DFT results

Mo2NiB2 in Immm by r²SCAN → real part ε_1 of the complex permittivity for 633 nm light 5.0, Im(ε) at 633 nm 28